Calculated properties

* (11-20) ilmenite-type ZnSiO3 surface, 4.8 Å film: PET-MAD-S 1.6 (machine-learned potential) surface energy σ 1.28 J/m²
* (0001) Ir2In3 surface [P-3m1], 16.5 Å film: MACE-MPA-0 (machine-learned potential) surface energy σ 0.98 J/m²
* (001) Pt8PdAl2 surface [C2/m], 17.8 Å film: EAM (force field) surface energy σ 2.03 J/m²
* (10-10) Y4Ag2ZnAl surface [R-3m], 4.4 Å film: HISS (remark: doubtful: it includes the strain energy of another functional's geometry) surface energy σ 1.24 J/m²
* (001) Rb2Te5 surface [C2/m], 10.2 Å film: HSE06 surface energy σ 0.13 J/m²
* (110) half-Heusler HfRuSb surface, 13.2 Å film: HSE06 (remark: doubtful: it includes the strain energy of another functional's geometry) surface energy σ 1.50 J/m²
* Ta5Ru6Cu [Immm], (001) surface, 6.6 Å film: vdW-DF2 (remark: doubtful: it includes the strain energy of another functional's geometry) surface energy σ 1.93 J/m²
* Co2Ni3 [I4/mmm], (110) surface, 5.2 Å film: HSE06 (remark: doubtful: it includes the strain energy of another functional's geometry) surface energy σ 1.55 J/m²
* (100) ScRuCoP2 surface [I-4m2], 7.6 Å film: MS0 (remark: doubtful: it includes the strain energy of another functional's geometry) surface energy σ 2.00 J/m²
* (101) V4MoIr5 surface [P4/mmm], 10.8 Å film: r2SCAN+SOC (remark: doubtful: it includes the strain energy of another functional's geometry) surface energy σ 2.95 J/m²
* (100) U2Ni2Sn surface [P4/mbm], 6.7 Å film: LDA (remark: doubtful: it includes the strain energy of another functional's geometry) surface energy σ 1.93 J/m²
* (10-11) hcp Ti surface, 6.6 Å film: LDA (remark: doubtful: it includes the strain energy of another functional's geometry) surface energy σ 2.16 J/m²; vs experimental value: Ti (P63/mmc): mean surface energy 1.7 J/m²